compound; symmetry; system; functional; result
GaAl2P2As; P3m1; +3% biaxial strain in the (0001) plane; DFT (PBEsol); "hole mass (harmonic mean over directions) 0.243 m_e; energy relative to the unstrained cell 19.78 meV/atom; mean in-plane stress, positive in tension 4.834 GPa"
antifluorite Li2Se; -; -; AM05; hole mass (harmonic mean over directions) 0.583 m_e
calcium magnesium arsenide CaMg2As2; No. 164; lattice fixed to that of CaMg2Sb2; WC; hole mass (harmonic mean over directions) 0.176 m_e
calcium cadmium phosphide CaCd2P2; No. 164; -; PBEsol+D3(BJ); hole mass (harmonic mean over directions) 0.170 m_e